DFT results

At the DFT (PBEsol) level, stannite Cu2MnSnS4 (I-42m) (-1% uniaxial strain along [001]) shows a mean atomic volume of 19.6 Å³ per atom.